DFT results

1. 3C-SiC [F-43m], Y on Si's site, charge -1, no free-carrier scattering: r2SCAN + T-matrix and Boltzmann transport (remark: this method missed its lab check on dopants that give free carriers; the defect's scattering is probably a little low; may not be converged in the phonon mesh) phononic thermal conductivity at 300 K with 1 × 10¹⁷ defects per cubic centimeter 500 W/(m K), lattice thermal conductivity κ_L (300 K, 1e18 defects/cm³) 469 W/(m K), κ_lat(300 K) at a defect concentration of 1×10¹⁹ cm⁻³ 372 W/(m K), κ_L at 300 K with 1 × 10²⁰ defects/cm³ 202 W/(m K)
2. zinc-blende GeSi [F-43m], Re on Ge's site, ordered model, charge -1, no free-carrier scattering, 1e20 defects/cm³: PBEsol (partly with r2SCAN force constants) + T-matrix and Boltzmann transport (remark: the same calculation in r2SCAN missed its lab check on dopants that give free carriers; the real, disordered material conducts heat much less well) κ_lat at 300 K with boundary scattering (L = 20 nm) 7.22 W/(m K), κ_lat at 300 K with boundary scattering (L = 100 nm) 14.4 W/(m K), κ_lat at 300 K with boundary scattering (L = 1000 nm) 24.6 W/(m K)